Formula & Space group & System & Functional & Energy relative to the unstrained cell [meV/atom] & Mean in-plane stress, positive in tension [GPa] \\
\hline
orthorhombic Ba2MgCd3Ge4 & C222, No. 21 & +1% biaxial strain in the (001) plane & HSE06 hybrid DFT & 1.301 & 0.811 \\